Simulation summary

RPBE//rev-vdW-DF2 run on breakup of surface-bound CH₃OH into adsorbed CH₃ and OH fragments on the (321) face of molybdenum already carrying 3.6 N(CH₃)₂ per square nanometer, slab cell with a surface area of 1.11 nm² (remark: the reactant is unbound in this method, so this means little) finished: forward activation barrier from the adsorbed reactant = 0.88 eV
optB88-vdW//rev-vdW-DF2 run on reaction Cu(P(CH3)3)(acac)* → Cu(acac)* + P(CH3)3* on Al-terminated θ-CuAl2(001) precovered with 15.9 Al per nm², 1.83 nm² cell, acac: acetylacetonate (remark: the same calculation in rev-vdW-DF2 missed its lab check on clean surfaces' barriers; an adsorbed state may be short-lived) finished: forward activation barrier from the adsorbed reactant = 0.38 eV
RPBE//rev-vdW-DF2 run on the reaction CO2* → CO* + O* on Ni/Si-terminated NiSi(111) precovered with 8.6 CO per nm², 1.16 nm² cell (remark: the layer rearranges into a higher form than its reference, and a lower one may exist; the reactant is unbound in this method, so this means little) finished: forward activation barrier from the adsorbed reactant = 0.45 eV
rev-vdW-DF2 run on reaction Rh(MeCp)(chd)* → Rh(cyclo[C(CH2)CHCHCHCH])(chd)* + H* on Rh(111) precovered with 5.7 NH per nm², 1.57 nm² cell, chd: 1,3-cyclohexadiene (remark: this method missed its lab check on clean surfaces' barriers; the barrier may be far too high, as the path may not begin at the reactant's lowest pose) finished: forward activation barrier from the adsorbed reactant = 1.10 eV
rev-vdW-DF2 run on Al(CH₂CHCH₂)I₂* dissociation to AlI₂* + CH₂CHCH₂* on NiAl(100)-Al (remark: this method missed its lab check) finished: forward activation barrier from the adsorbed reactant = 0.41 eV, apparent activation barrier, referenced to the gas-phase reactant = -3.35 eV
rev-vdW-DF2 run on F-transfer step from adsorbed Al(CH₃)₃F to the Pt(111) surface, Al(CH₃)₃F* → Al(CH₃)₃* + F* (remark: this method missed its lab check; a bond is so stretched that an adsorbate may be little more than its pieces; the top lies below the separated reactants or products) finished: forward activation barrier from the adsorbed reactant = 1.63 eV
optB88-vdW//rev-vdW-DF2 run on fragmentation of surface-bound Ni(CH₂CHCH₂)₂ into Ni(CH₂CHCH₂) and CH₂CHCH₂ adsorbates on Si-terminated NiSi₂(111) after preadsorption of 15.6 × 10¹⁴ Ni atoms/cm², slab cell with a surface area of 1.15 nm² (remark: the same calculation in rev-vdW-DF2 missed its lab check on clean surfaces' barriers; an adsorbed state may be short-lived; an earlier saddle may be higher; the top lies below the separated reactants or products) finished: forward activation barrier from the adsorbed reactant = -0.06 eV
RPBE//rev-vdW-DF2 run on Al(acac)(CH₃)₂* → Al(acac)(CH₃)* + CH₃* on Ru(101̄1), acac: acetylacetonate finished: forward activation barrier from the adsorbed reactant = 0.11 eV, apparent activation barrier, referenced to the gas-phase reactant = -0.30 eV
optB88-vdW//rev-vdW-DF2 run on reaction HfH(cyclo[CCHCHCHCH])* → HfH* + cyclo[CCHCHCHCH]* on Hf/N-terminated HfN(100) (remark: the same calculation in rev-vdW-DF2 missed its lab check; DFT didn't follow the whole path) finished: forward activation barrier from the adsorbed reactant = 2.14 eV
rev-vdW-DF2 run on *CH₂C(C)CH₂ → *CH₂C(C)CH + *H on the Al/Ru-terminated RuAl(110) facet (remark: this method missed its lab check) finished: forward activation barrier from the adsorbed reactant = 0.67 eV
rev-vdW-DF2 run on reaction Mo((CH3)3CN)2(N(CH3)2)2* → Mo((CH3)3CN)2(CH3NCH2)(N(CH3)2)* + H* on Mo/Si-terminated tetragonal MoSi2(110) (remark: this method missed its lab check) finished: forward activation barrier from the adsorbed reactant = 0.38 eV, apparent activation barrier, referenced to the gas-phase reactant = -2.81 eV
RPBE//rev-vdW-DF2 run on bond scission in MoF₅* yielding MoF₄* + F* on Si-terminated Mo₃Si(110) after adsorption of an additional 17.7 Si atoms nm⁻², slab cell with a surface area of 1.35 nm² (remark: the surface itself rearranges; the barrier may be too high, as the path starts above the reactants' lowest state; the search may have missed a lower arrangement of the layer; the barrier may be too low, as DFT didn't follow the whole path) finished: forward activation barrier from the adsorbed reactant = 0.25 eV, reverse activation barrier from the separately adsorbed products = 1.15 eV
rev-vdW-DF2 run on Si₃H₈* splitting into SiH₃SiH₂* and SiH₃* on the (111) facet of C54-TiSi₂, Si-terminated, with 1.7 C₆H₆ per nm² preadsorbed, slab cell with a surface area of 1.82 nm² (remark: this method missed its lab check on clean surfaces' barriers; a pose with a barely broken bond is lower; an adsorbed state may be short-lived; it may split as it lands) finished: forward activation barrier from the adsorbed reactant = 0.59 eV
r²SCAN+rVV10//rev-vdW-DF2 run on SiHCl₃* → SiHCl₂* + Cl* on CoSi₂(111), Si-terminated, 3.6 CO nm⁻² precoverage, slab cell with a surface area of 1.12 nm² (remark: the same calculation in rev-vdW-DF2 missed its lab check on clean surfaces' barriers) finished: forward activation barrier from the adsorbed reactant = 1.54 eV, reverse activation barrier from the separately adsorbed products = 1.97 eV, apparent activation barrier, referenced to the gas-phase reactant = 1.05 eV, ΔETS relative to the clean surface (gas-phase reference for both) = 0.46 eV
rev-vdW-DF2 run on fragmentation of surface-bound SiH₃CH₃ into CH₃ and SiH₃ adsorbates on Si-terminated NbSi₂(101̄2) after preadsorption of 16.3 × 10¹⁴ F atoms/cm², slab cell with a surface area of 1.53 nm² (remark: this method missed its lab check on clean surfaces' barriers; the surface itself rearranges; it may split as it lands; the layer has a lower arrangement that the search missed; the layer rearranges into a higher form than its reference, and a lower one may exist; may include a further rebuilding of the surface; a lower path, on which other bonds change too, may exist) finished: forward activation barrier from the adsorbed reactant = 4.57 eV
RPBE//rev-vdW-DF2 run on the reaction Si(CH3)2(N(C(CH3)(NCH3))(CH3))* → Si(CH3)(N(C(CH3)(NCH3))(CH3))* + CH3* on Co(0001) finished: forward activation barrier from the adsorbed reactant = 0.89 eV
rev-vdW-DF2 run on reaction SiH3CH3* → CH3* + SiH3* on Si-terminated MnP-type RhSi(011) (axes b < a < c) precovered with 8.8 Cl per nm², slab cell with a surface area of 1.58 nm² (remark: this method missed its lab check on clean surfaces' barriers; a pose with a barely broken bond is lower; an adsorbed state may be short-lived; the saddle has no imaginary mode on a rigid slab) finished: forward activation barrier from the adsorbed reactant = 0.79 eV
optB88-vdW//rev-vdW-DF2 run on the reaction SiH4* → SiH3* + H* on Si-terminated TaSi2(10-12) precovered with 11.8 Si per nm², 1.53 nm² cell (remark: the same calculation in rev-vdW-DF2 missed its lab check on clean surfaces' barriers) finished: forward activation barrier from the adsorbed reactant = 0.63 eV, reverse activation barrier from the separately adsorbed products = 1.70 eV, apparent activation barrier, referenced to the gas-phase reactant = 0.25 eV
rev-vdW-DF2 run on Si₃H₈(ads) → SiH₃SiHSiH₃(ads) + H(ads) on acac-precovered (2.6 nm⁻²) Co/Si-terminated CoSi(100), 1.56 nm² cell, acac: acetylacetonate (remark: this method missed its lab check on clean surfaces' barriers; an adsorbate has partly split; it may split as it lands) finished: forward activation barrier from the adsorbed reactant = 0.24 eV
r²SCAN+rVV10//rev-vdW-DF2 run on the reaction COOH* → CO* + OH* on Si-terminated ZrSi2(021) (axes c < a < b) (remark: the same calculation in rev-vdW-DF2 missed its lab check; the barrier may be too low, as DFT didn't follow the whole path) finished: forward activation barrier from the adsorbed reactant = 0.84 eV
r²SCAN+rVV10//rev-vdW-DF2 run on surface reaction SiH₃N(CH₃)₂* → SiH₂N(CH₃)₂* + H* over IrSi(011), Si-terminated, axes b < a < c, with a preadsorbed F density of 5.1 per nm², slab cell with a surface area of 1.57 nm² (remark: the same calculation in rev-vdW-DF2 missed its lab check on clean surfaces' barriers; it may split as it lands; only an estimate, as no saddle converged) finished: forward activation barrier from the adsorbed reactant = 0.14 eV
rev-vdW-DF2 run on reaction Ir(MeCp)(chd)* → Ir(MeCp)* + chd* on Ir(111) precovered with 1.2 (MeCp) per nm², 1.61 nm² cell, chd: 1,3-cyclohexadiene (remark: this method missed its lab check on clean surfaces' barriers; the path may rise further; only an estimate, as no saddle converged) finished: forward activation barrier from the adsorbed reactant = 0.99 eV
optB88-vdW//rev-vdW-DF2 run on *SiF₂I₂ → *SiF₂I + *I on the Si/Ti-terminated Ti₅Si₃(0001) facet (remark: the same calculation in rev-vdW-DF2 missed its lab check; the program warned about an electronic state; an adsorbate has partly split; it probably has a faster way to split) finished: forward activation barrier from the adsorbed reactant = 0.14 eV
r²SCAN+rVV10//rev-vdW-DF2 run on TaI₅* → TaI₄* + I* on Al₃Ta(110), Al-terminated, 7.2 CH₃ nm⁻² precoverage, slab cell with a surface area of 1.4 nm² (remark: the same calculation in rev-vdW-DF2 missed its lab check on clean surfaces' barriers; the layer has a lower arrangement that the search missed; the layer rearranges into a higher form than its reference, and a lower one may exist; only an estimate, as no saddle converged) finished: forward activation barrier from the adsorbed reactant = 0.12 eV
RPBE//rev-vdW-DF2 run on the reaction CH3CH* → CH3C* + H* on Al-terminated Ni2Al3(10-11) finished: forward activation barrier from the adsorbed reactant = 1.53 eV